Simulation summary

## paraelectric LiNbO3 (R-3c), -3% biaxial strain in the (11-20) plane
PET-OMAD-S (machine-learned potential) results
E_strained − E_unstrained: 18.88 meV per atom
direction-averaged in-plane stress σ_ip (positive for tension): -9.947 GPa

## Fe3CoPdNi (Amm2, no. 38), uniaxial [001] strain of +1.5%
EAM (force field) results
E_strained − E_unstrained: 0.426 meV per atom
uniaxial stress σ (positive in tension): 0.798 GPa